First-principles data

Formula & Space group & System & Method & Result \\
\hline
Rh$_2$Ta & P6$_3$/mmc & V$_{Rh}^{×}$ defect (11-fold site), 36-atom cell & PBEsol & DOS within ~0.4 eV of E$_F$ 0.698 states/eV per atom \\
Pd$_4$W & R$\bar{3}$m & C$_{i}^{×}$ defect, 35-atom cell & HSE06 & DOS within ~0.4 eV of E$_F$ 0.679 states/eV per atom \\
VSiTe & P4/nmm & - & rVV10 & DOS within ~0.4 eV of E$_F$ 0.647 states/eV per atom \\
In$_2$ZnLa$_3$ & P$\bar{3}$m1 & - & PBEsol & DOS within ~0.4 eV of E$_F$ 0.891 states/eV per atom; isotropic shear modulus μ (Hill approximation) 19.71 GPa; VRH-averaged elastic modulus E 52.47 GPa; elastic stiffness c11 87.48 GPa; elastic stiffness c12 37.25 GPa; elastic stiffness c13 29.89 GPa \\
Ir$_6$MoV & P$\bar{6}$m2 & Mo$_{Ir}^{×}$ defect (site 2 of 2), 24-atom cell & LDA & DOS within ~0.4 eV of E$_F$ 0.600 states/eV per atom \\
SnY$_2$C & R$\bar{3}$m & - & r2SCAN & DOS within ~0.4 eV of E$_F$ 0.270 states/eV per atom \\
La2Au4Al3Si & P-4m2 & Pd substituting for Au (site 1 of 3), 1 in 16 & HLE17 & DOS within ~0.4 eV of E$_F$ 0.984 states/eV per atom \\
Co$_6$TiSi$_6$ & P$\bar{3}$1m & Sb$_{Si}$ defect (site 1 of 3), 1 in 18 & PBEsol & DOS within ~0.4 eV of E$_F$ 0.680 states/eV per atom; spin polarisation in the vicinity of the Fermi level -0.44 %; highest spin moment of any atom 0.081 Bohr magnetons \\